DFT results

Formula  Case  Method  Remark  Result
V–Pd pair (neutral atoms, isolated)  lowest state found, repulsive part of V(R), classical collision of moving Pd with stationary V, lab-frame projectile energy  scalar-relativistic r2SCAN  not checked against measurements  nuclear stopping cross section per target atom at a projectile energy of 309 eV 512 eV Å²; nuclear stopping cross section per target atom at a projectile energy of 927 eV 983 eV Å²; nuclear stopping cross section per target atom at a projectile energy of 3089 eV 1850 eV Å²; nuclear stopping cross section per target atom at a projectile energy of 9267 eV 2890 eV Å²
an isolated pair of neutral Si and Nb atoms  lowest electronic state found, classical scattering by the repulsive part of the potential, Si striking Nb at rest, by laboratory energy  scalar-relativistic r2SCAN  not checked against measurements  nuclear stopping cross section per target atom at a projectile energy of 130 eV 176 eV Å²; nuclear stopping cross section per target atom at a projectile energy of 391 eV 315 eV Å²; nuclear stopping cross section per target atom at a projectile energy of 1302 eV 505 eV Å²; nuclear stopping cross section per target atom at a projectile energy of 3907 eV 722 eV Å²
Se–Sr pair (neutral atoms, isolated)  lowest state found, repulsive part of V(R), classical collision of moving Se with stationary Sr, lab-frame projectile energy  scalar-relativistic r2SCAN  not checked against measurements  nuclear stopping cross section per target atom at a projectile energy of 190 eV 450 eV Å²; nuclear stopping cross section per target atom at a projectile energy of 570 eV 808 eV Å²; nuclear stopping cross section per target atom at a projectile energy of 1901 eV 1410 eV Å²; nuclear stopping cross section per target atom at a projectile energy of 5704 eV 2230 eV Å²
Sr–Nb pair (neutral atoms, isolated)  lowest state found, repulsive part of V(R), classical collision of moving Sr with stationary Nb, lab-frame projectile energy  scalar-relativistic r2SCAN  not checked against measurements  nuclear stopping cross section per target atom at a projectile energy of 194 eV 476 eV Å²; nuclear stopping cross section per target atom at a projectile energy of 583 eV 901 eV Å²; nuclear stopping cross section per target atom at a projectile energy of 1943 eV 1610 eV Å²; nuclear stopping cross section per target atom at a projectile energy of 5829 eV 2500 eV Å²
an isolated pair of neutral Cr and In atoms  lowest electronic state found, classical scattering by the repulsive part of the potential, Cr striking In at rest, by laboratory energy  scalar-relativistic r2SCAN  not checked against measurements  nuclear stopping cross section per target atom at a projectile energy of 145 eV 280 eV Å²; nuclear stopping cross section per target atom at a projectile energy of 436 eV 502 eV Å²; nuclear stopping cross section per target atom at a projectile energy of 1453 eV 886 eV Å²; nuclear stopping cross section per target atom at a projectile energy of 4359 eV 1400 eV Å²
an isolated pair of neutral Cr and Xe atoms  lowest electronic state found, classical scattering by the repulsive part of the potential, Cr striking Xe at rest, by laboratory energy  scalar-relativistic r2SCAN  not checked against measurements  nuclear stopping cross section per target atom at a projectile energy of 140 eV 271 eV Å²; nuclear stopping cross section per target atom at a projectile energy of 419 eV 494 eV Å²; nuclear stopping cross section per target atom at a projectile energy of 1396 eV 853 eV Å²; nuclear stopping cross section per target atom at a projectile energy of 4188 eV 1330 eV Å²
La–Tl pair (neutral atoms, isolated)  lowest state found, repulsive part of V(R), classical collision of moving La with stationary Tl, lab-frame projectile energy  scalar-relativistic r2SCAN  not checked against measurements  nuclear stopping cross section per target atom at a projectile energy of 168 eV 504 eV Å²; nuclear stopping cross section per target atom at a projectile energy of 504 eV 971 eV Å²; nuclear stopping cross section per target atom at a projectile energy of 1680 eV 1890 eV Å²; nuclear stopping cross section per target atom at a projectile energy of 5039 eV 3190 eV Å²
Ni–Ba pair (neutral atoms, isolated)  lowest state found, repulsive part of V(R), classical collision of moving Ni with stationary Ba, lab-frame projectile energy  scalar-relativistic r2SCAN  not checked against measurements  nuclear stopping cross section per target atom at a projectile energy of 143 eV 249 eV Å²; nuclear stopping cross section per target atom at a projectile energy of 428 eV 490 eV Å²; nuclear stopping cross section per target atom at a projectile energy of 1427 eV 935 eV Å²; nuclear stopping cross section per target atom at a projectile energy of 4282 eV 1490 eV Å²
an isolated pair of neutral Co and Pb atoms  lowest electronic state found, classical scattering by the repulsive part of the potential, Pb striking Co at rest, by laboratory energy  scalar-relativistic r2SCAN  not checked against measurements  nuclear stopping cross section per target atom at a projectile energy of 452 eV 737 eV Å²; nuclear stopping cross section per target atom at a projectile energy of 1355 eV 1410 eV Å²; nuclear stopping cross section per target atom at a projectile energy of 4516 eV 2610 eV Å²; nuclear stopping cross section per target atom at a projectile energy of 13548 eV 4350 eV Å²
H–Al pair (neutral atoms, isolated)  lowest state found, repulsive part of V(R), classical collision of moving H with stationary Al, lab-frame projectile energy  scalar-relativistic r2SCAN  not checked against measurements  nuclear stopping cross section per target atom at a projectile energy of 104 eV 4.62 eV Å²; nuclear stopping cross section per target atom at a projectile energy of 311 eV 4.87 eV Å²; nuclear stopping cross section per target atom at a projectile energy of 1037 eV 4.54 eV Å²
an isolated pair of neutral Mg and As atoms  lowest electronic state found, classical scattering by the repulsive part of the potential, As striking Mg at rest, by laboratory energy  scalar-relativistic r2SCAN  not checked against measurements  nuclear stopping cross section per target atom at a projectile energy of 408 eV 464 eV Å²; nuclear stopping cross section per target atom at a projectile energy of 1225 eV 807 eV Å²; nuclear stopping cross section per target atom at a projectile energy of 4083 eV 1340 eV Å²; nuclear stopping cross section per target atom at a projectile energy of 12248 eV 1830 eV Å²
O–Rb pair (neutral atoms, isolated)  lowest state found, repulsive part of V(R), classical collision of moving Rb with stationary O, lab-frame projectile energy  scalar-relativistic r2SCAN  not checked against measurements  nuclear stopping cross section per target atom at a projectile energy of 634 eV 442 eV Å²; nuclear stopping cross section per target atom at a projectile energy of 1903 eV 802 eV Å²; nuclear stopping cross section per target atom at a projectile energy of 6342 eV 1270 eV Å²; nuclear stopping cross section per target atom at a projectile energy of 19026 eV 1690 eV Å²
Zr–Sb pair (neutral atoms, isolated)  lowest state found, repulsive part of V(R), classical collision of moving Zr with stationary Sb, lab-frame projectile energy  scalar-relativistic r2SCAN  not checked against measurements  nuclear stopping cross section per target atom at a projectile energy of 175 eV 470 eV Å²; nuclear stopping cross section per target atom at a projectile energy of 525 eV 876 eV Å²; nuclear stopping cross section per target atom at a projectile energy of 1749 eV 1610 eV Å²; nuclear stopping cross section per target atom at a projectile energy of 5248 eV 2580 eV Å²
B–Rb pair (neutral atoms, isolated)  lowest state found, repulsive part of V(R), classical collision of moving Rb with stationary B, lab-frame projectile energy  scalar-relativistic r2SCAN  not checked against measurements  nuclear stopping cross section per target atom at a projectile energy of 891 eV 453 eV Å²; nuclear stopping cross section per target atom at a projectile energy of 2672 eV 718 eV Å²; nuclear stopping cross section per target atom at a projectile energy of 8906 eV 1030 eV Å²; nuclear stopping cross section per target atom at a projectile energy of 26719 eV 1260 eV Å²
O–Ge pair (neutral atoms, isolated)  lowest state found, repulsive part of V(R), classical collision of moving O with stationary Ge, lab-frame projectile energy  scalar-relativistic r2SCAN  not checked against measurements  nuclear stopping cross section per target atom at a projectile energy of 122 eV 86.9 eV Å²; nuclear stopping cross section per target atom at a projectile energy of 366 eV 152 eV Å²; nuclear stopping cross section per target atom at a projectile energy of 1220 eV 237 eV Å²; nuclear stopping cross section per target atom at a projectile energy of 3661 eV 321 eV Å²
C–Si pair (neutral atoms, isolated)  lowest state found, repulsive part of V(R), classical collision of moving Si with stationary C, lab-frame projectile energy  scalar-relativistic r2SCAN  not checked against measurements  nuclear stopping cross section per target atom at a projectile energy of 334 eV 253 eV Å²; nuclear stopping cross section per target atom at a projectile energy of 1001 eV 377 eV Å²; nuclear stopping cross section per target atom at a projectile energy of 3338 eV 524 eV Å²; nuclear stopping cross section per target atom at a projectile energy of 10015 eV 569 eV Å²
Mn–Te pair (neutral atoms, isolated)  lowest state found, repulsive part of V(R), classical collision of moving Te with stationary Mn, lab-frame projectile energy  scalar-relativistic r2SCAN  not checked against measurements  nuclear stopping cross section per target atom at a projectile energy of 332 eV 639 eV Å²; nuclear stopping cross section per target atom at a projectile energy of 997 eV 1190 eV Å²; nuclear stopping cross section per target atom at a projectile energy of 3323 eV 2080 eV Å²; nuclear stopping cross section per target atom at a projectile energy of 9968 eV 3280 eV Å²
an isolated pair of neutral He and Bi atoms  lowest electronic state found, classical scattering by the repulsive part of the potential, Bi striking He at rest, by laboratory energy  scalar-relativistic r2SCAN  not checked against measurements  nuclear stopping cross section per target atom at a projectile energy of 5321 eV 397 eV Å²; nuclear stopping cross section per target atom at a projectile energy of 15963 eV 608 eV Å²; nuclear stopping cross section per target atom at a projectile energy of 53211 eV 856 eV Å²; nuclear stopping cross section per target atom at a projectile energy of 159633 eV 1010 eV Å²
Li–K pair (neutral atoms, isolated)  lowest state found, repulsive part of V(R), classical collision of moving K with stationary Li, lab-frame projectile energy  scalar-relativistic r2SCAN  not checked against measurements  nuclear stopping cross section per target atom at a projectile energy of 663 eV 296 eV Å²; nuclear stopping cross section per target atom at a projectile energy of 1990 eV 387 eV Å²; nuclear stopping cross section per target atom at a projectile energy of 6634 eV 480 eV Å²; nuclear stopping cross section per target atom at a projectile energy of 19901 eV 468 eV Å²
Mg–Ge pair (neutral atoms, isolated)  lowest state found, repulsive part of V(R), classical collision of moving Ge with stationary Mg, lab-frame projectile energy  scalar-relativistic r2SCAN  not checked against measurements  nuclear stopping cross section per target atom at a projectile energy of 399 eV 451 eV Å²; nuclear stopping cross section per target atom at a projectile energy of 1196 eV 791 eV Å²; nuclear stopping cross section per target atom at a projectile energy of 3988 eV 1290 eV Å²; nuclear stopping cross section per target atom at a projectile energy of 11965 eV 1770 eV Å²
Sc–Sb pair (neutral atoms, isolated)  lowest state found, repulsive part of V(R), classical collision of moving Sb with stationary Sc, lab-frame projectile energy  scalar-relativistic r2SCAN  not checked against measurements  nuclear stopping cross section per target atom at a projectile energy of 371 eV 693 eV Å²; nuclear stopping cross section per target atom at a projectile energy of 1113 eV 1240 eV Å²; nuclear stopping cross section per target atom at a projectile energy of 3708 eV 2110 eV Å²; nuclear stopping cross section per target atom at a projectile energy of 11125 eV 3200 eV Å²
Fe–Sb pair (neutral atoms, isolated)  lowest state found, repulsive part of V(R), classical collision of moving Sb with stationary Fe, lab-frame projectile energy  scalar-relativistic r2SCAN  not checked against measurements  nuclear stopping cross section per target atom at a projectile energy of 318 eV 610 eV Å²; nuclear stopping cross section per target atom at a projectile energy of 954 eV 1150 eV Å²; nuclear stopping cross section per target atom at a projectile energy of 3180 eV 2030 eV Å²; nuclear stopping cross section per target atom at a projectile energy of 9541 eV 3230 eV Å²
an isolated pair of neutral Y and In atoms  lowest electronic state found, classical scattering by the repulsive part of the potential, Y striking In at rest, by laboratory energy  scalar-relativistic r2SCAN  not checked against measurements  nuclear stopping cross section per target atom at a projectile energy of 177 eV 459 eV Å²; nuclear stopping cross section per target atom at a projectile energy of 532 eV 851 eV Å²; nuclear stopping cross section per target atom at a projectile energy of 1774 eV 1590 eV Å²; nuclear stopping cross section per target atom at a projectile energy of 5323 eV 2530 eV Å²
Kr–La pair (neutral atoms, isolated)  lowest state found, repulsive part of V(R), classical collision of moving Kr with stationary La, lab-frame projectile energy  scalar-relativistic r2SCAN  not checked against measurements  nuclear stopping cross section per target atom at a projectile energy of 160 eV 438 eV Å²; nuclear stopping cross section per target atom at a projectile energy of 481 eV 791 eV Å²; nuclear stopping cross section per target atom at a projectile energy of 1603 eV 1400 eV Å²; nuclear stopping cross section per target atom at a projectile energy of 4810 eV 2210 eV Å²
Ca–Cs pair (neutral atoms, isolated)  lowest state found, repulsive part of V(R), classical collision of moving Cs with stationary Ca, lab-frame projectile energy  scalar-relativistic r2SCAN  not checked against measurements  nuclear stopping cross section per target atom at a projectile energy of 432 eV 805 eV Å²; nuclear stopping cross section per target atom at a projectile energy of 1295 eV 1400 eV Å²; nuclear stopping cross section per target atom at a projectile energy of 4316 eV 2280 eV Å²; nuclear stopping cross section per target atom at a projectile energy of 12949 eV 3400 eV Å²
an isolated pair of neutral As and Re atoms  lowest electronic state found, classical scattering by the repulsive part of the potential, As striking Re at rest, by laboratory energy  scalar-relativistic r2SCAN  not checked against measurements  nuclear stopping cross section per target atom at a projectile energy of 140 eV 270 eV Å²; nuclear stopping cross section per target atom at a projectile energy of 421 eV 520 eV Å²; nuclear stopping cross section per target atom at a projectile energy of 1402 eV 979 eV Å²; nuclear stopping cross section per target atom at a projectile energy of 4207 eV 1650 eV Å²
Te–Au pair (neutral atoms, isolated)  lowest state found, repulsive part of V(R), classical collision of moving Te with stationary Au, lab-frame projectile energy  scalar-relativistic r2SCAN  not checked against measurements  nuclear stopping cross section per target atom at a projectile energy of 165 eV 453 eV Å²; nuclear stopping cross section per target atom at a projectile energy of 494 eV 911 eV Å²; nuclear stopping cross section per target atom at a projectile energy of 1648 eV 1770 eV Å²; nuclear stopping cross section per target atom at a projectile energy of 4943 eV 2980 eV Å²
Co–Tc pair (neutral atoms, isolated)  lowest state found, repulsive part of V(R), classical collision of moving Tc with stationary Co, lab-frame projectile energy  scalar-relativistic r2SCAN  not checked against measurements  nuclear stopping cross section per target atom at a projectile energy of 266 eV 451 eV Å²; nuclear stopping cross section per target atom at a projectile energy of 798 eV 882 eV Å²; nuclear stopping cross section per target atom at a projectile energy of 2661 eV 1700 eV Å²; nuclear stopping cross section per target atom at a projectile energy of 7984 eV 2750 eV Å²
Co–Sr pair (neutral atoms, isolated)  lowest state found, repulsive part of V(R), classical collision of moving Sr with stationary Co, lab-frame projectile energy  scalar-relativistic r2SCAN  not checked against measurements  nuclear stopping cross section per target atom at a projectile energy of 249 eV 433 eV Å²; nuclear stopping cross section per target atom at a projectile energy of 746 eV 840 eV Å²; nuclear stopping cross section per target atom at a projectile energy of 2487 eV 1600 eV Å²; nuclear stopping cross section per target atom at a projectile energy of 7460 eV 2470 eV Å²
Zr–Cs pair (neutral atoms, isolated)  lowest state found, repulsive part of V(R), classical collision of moving Zr with stationary Cs, lab-frame projectile energy  scalar-relativistic r2SCAN  not checked against measurements  nuclear stopping cross section per target atom at a projectile energy of 169 eV 483 eV Å²; nuclear stopping cross section per target atom at a projectile energy of 506 eV 889 eV Å²; nuclear stopping cross section per target atom at a projectile energy of 1686 eV 1580 eV Å²; nuclear stopping cross section per target atom at a projectile energy of 5059 eV 2530 eV Å²
K–Re pair (neutral atoms, isolated)  lowest state found, repulsive part of V(R), classical collision of moving K with stationary Re, lab-frame projectile energy  scalar-relativistic r2SCAN  not checked against measurements  nuclear stopping cross section per target atom at a projectile energy of 121 eV 147 eV Å²; nuclear stopping cross section per target atom at a projectile energy of 363 eV 275 eV Å²; nuclear stopping cross section per target atom at a projectile energy of 1210 eV 502 eV Å²; nuclear stopping cross section per target atom at a projectile energy of 3630 eV 783 eV Å²
Ne–Ni pair (neutral atoms, isolated)  lowest state found, repulsive part of V(R), classical collision of moving Ni with stationary Ne, lab-frame projectile energy  scalar-relativistic r2SCAN  not checked against measurements  nuclear stopping cross section per target atom at a projectile energy of 391 eV 371 eV Å²; nuclear stopping cross section per target atom at a projectile energy of 1173 eV 634 eV Å²; nuclear stopping cross section per target atom at a projectile energy of 3909 eV 1010 eV Å²; nuclear stopping cross section per target atom at a projectile energy of 11726 eV 1410 eV Å²